At the r²SCAN with semicore states level, an In atom (bonded to 5 O at 2.07 to 2.18 Å) in low-density amorphous InGaZnO4 (5.24 g/cm³) (quenched structure 6, no defects) (remark: such values missed their lab check, which had only other elements; a learned potential made the glass) shows a quadrupole coupling constant C_Q of ¹¹⁵In of 303 MHz.